Calculated properties

| crystal | space group | system | functional | result |
|---|---|---|---|---|
| CoPt2NiSi4 | Pm | - | AM05 | density of states within about 0.4 eV of the Fermi level 0.268 states/eV per atom |
| Ni2Cu5 | R-3m | (11-20) surface, 3.8 Å film | DFT-PBE | density of states within about 0.2 eV of the Fermi level 0.678 states/eV per atom; spin polarisation near the Fermi level -45.94 %; largest spin moment on one atom 0.608 μB |